Computed values

Crystal, Method, Remark, Result
"B-N-H glass (35 at.% N and 10 at.% H, balance B, mass density 2.595 g cm⁻³)", r2SCAN with HSE06's shift, a learned potential made the glass; this method failed a lab check: refractive index, index of refraction at 633 nm 2.575
As0.05Te0.9Se0.05 glass, r2SCAN with HSE06's shift, a learned potential made the glass, index of refraction at 1550 nm 4.939
Si0.5La0.33B0.17O1.75 glass, r2SCAN, a learned potential made the glass, static dielectric constant 10.2
Hf0.71Nb0.29O2.145 glass, r2SCAN, a learned potential made the glass, static dielectric constant 22.7
Ge0.05Te0.42Se0.53 glass, r2SCAN+rVV10, a learned potential made the glass, mass density 5.036 g cm⁻³; Young modulus 16.2 GPa; average coordination number 2.23; bond length (mean) 2.574 Å; per-atom formation energy 0.0610 eV/atom
Ti0.51Te0.49O2 glass, r2SCAN, a learned potential made the glass, static dielectric constant 23.2
amorphous As44Ge15S41, HSE06, a learned potential made the glass, computed band gap (tail states excluded) 2.27 eV
amorphous Zn69Ga19Sn12 oxide, r2SCAN+rVV10, a learned potential made the glass, mass density 5.706 g cm⁻³; Young modulus 101 GPa; avg. CN of cations 4.50; bond length (mean) 1.979 Å; per-atom formation energy -1.69 eV/atom
Co0.62B0.29C0.09 glass, r2SCAN, a learned potential made the glass, mass density 7.787 g cm⁻³; bond length (mean) 2.296 Å; per-atom formation energy 0.0680 eV/atom
"silicon aluminum oxynitride glass (Al/(Si+Al) = 0.06, N/(N+O) = 0.13)", r2SCAN+rVV10, a learned potential made the glass, mass density 2.407 g cm⁻³; Young modulus 89.3 GPa; avg. CN of cations 3.99; bond length (mean) 1.647 Å; per-atom formation energy -2.67 eV/atom
amorphous Al55Ba35B10 oxide, r2SCAN with HSE06's shift, a learned potential made the glass, computed Tauc gap 5.22 eV; index of refraction at 633 nm 1.694
Si0.37Al0.35La0.28O1.685 glass, r2SCAN, a learned potential made the glass, static dielectric constant 11.4
amorphous Zn72Mg15Sn13 oxide, r2SCAN, a learned potential made the glass, static dielectric constant 12.8
Ge0.16Sb0.45Se0.21S0.18 glass, r2SCAN with HSE06's shift, "a learned potential made the glass; this method failed a lab check: Tauc gap, between like materials", computed Tauc gap 0.492 eV
Ge0.18Si0.1As0.27Te0.369Se0.081 glass, r2SCAN+D3, a learned potential made the glass, computed band gap (tail states excluded) 1.18 eV
In0.2Ge0.3As0.12Te0.38 glass, r2SCAN with HSE06's shift, a learned potential made the glass, index of refraction at 1550 nm 4.773
"tantalum silicon lanthanum oxynitride glass (Si/(Ta+Si+La) = 0.35, La/(Ta+Si+La) = 0.2, N/(N+O) = 0.4)", r2SCAN, a learned potential made the glass, ΔE_form -2.28 eV/atom
Ge0.2As0.48Te0.17S0.15 glass, r2SCAN with HSE06's shift, "a learned potential made the glass; this method failed a lab check: Tauc gap, between like materials", computed Tauc gap 0.719 eV
"silicon yttrium aluminum oxynitride glass (Y/(Si+Y+Al) = 0.3, Al/(Si+Y+Al) = 0.11, N/(N+O) = 0.59)", r2SCAN+rVV10, a learned potential made the glass, mass density 3.747 g cm⁻³; Young modulus 158 GPa; avg. CN of cations 4.73; bond length (mean) 1.994 Å; per-atom formation energy -2.12 eV/atom
"Ca–Zr–Co glass (70 at.% Ca, 20 at.% Zr and 10 at.% Co)", r2SCAN, a learned potential made the glass, mass density 2.426 g cm⁻³; average coordination number 12.2; bond length (mean) 3.648 Å; per-atom formation energy 0.123 eV/atom
amorphous Ge16Sb9Se75, r2SCAN with HSE06's shift, "a learned potential made the glass; this method failed a lab check: Tauc gap, between like materials", computed Tauc gap 1.62 eV
Fe0.58Ta0.09Co0.06B0.27 glass, r2SCAN, a learned potential made the glass, mass density 8.682 g cm⁻³; average coordination number 11.9; bond length (mean) 2.464 Å; per-atom formation energy -0.0304 eV/atom
W0.33Ni0.25B0.17P0.25 glass, r2SCAN, a learned potential made the glass, mass density 11.24 g cm⁻³; average coordination number 10.1; bond length (mean) 2.523 Å; per-atom formation energy -0.0947 eV/atom
amorphous B62N38 at 2.147 g/cm³, r2SCAN+rVV10, a learned potential made the glass, Young modulus 196 GPa; average coordination number 3.48; bond length (mean) 1.554 Å; per-atom formation energy -0.621 eV/atom; pressure P 1.1 GPa